Simulation summary

Task: estimate the DFT-HSE06 result for HfSSe (space group P3m1, no. 156).
Answer: calculated band gap 1.3 eV